We ran PBE+D3(BJ) on LaSbN2Cl2 (space group Pmm2) and found that its formation energy from the elements is -0.7 eV atom⁻¹.

We ran MACE-MPA-0+D3(BJ) (machine-learned potential) on AuCu7O4 (space group P2/m) (remark: doubtful: it relaxed to a cell whose proportions differ from the given one's by over 8%) and found that its formation energy from the elements is -0.3 eV atom⁻¹.

We ran rVV10 on Hf3S4Se2 (space group P-3m1) and found that its formation energy from the elements is -1.6 eV atom⁻¹.

When PbSnO2 (space group P21/m) is calculated with rev-vdW-DF2, the formation energy from the elements is -1.4 eV atom⁻¹.

We ran DFT (r2SCAN) on KInS2 (space group R-3m) and found that its formation energy from the elements is -1.1 eV atom⁻¹.

We ran DFT (PBEsol) on Sn2Ge5C (space group P3m1) and found that its formation energy from the elements is 0.5 eV atom⁻¹.

When Ag2CuAl2 (space group I4/mmm) is calculated with DFT (r2SCAN) (remark: doubtful: it includes the strain energy of another functional's geometry), the formation energy from the elements is -0.1 eV atom⁻¹.

When trizinc diarsenide (space group P4_2/nmc) is calculated with SevenNet-0 (machine-learned potential), the formation energy from the elements is -0.2 eV atom⁻¹. Measurements on it find a formation enthalpy of -136 kJ/mol.

We ran DFT (PBEsol) on CuPtNiGa (space group F-43m) (remark: doubtful: it includes the strain energy of another functional's geometry) and found that its formation energy from the elements is -0.4 eV atom⁻¹.

We ran DFT (r2SCAN) on LuAlO3 (space group R32) (remark: doubtful: it includes the strain energy of another functional's geometry) and found that its formation energy from the elements is -3.6 eV atom⁻¹.

When MgAl2 (space group Cmcm) is calculated with PET-MAD-S 1.6 (machine-learned potential), the formation energy from the elements is 0.0 eV atom⁻¹.

When In3AlPSb3 (space group Pmm2) is calculated with PET-OMAD-S (machine-learned potential), the formation energy from the elements is -0.1 eV atom⁻¹.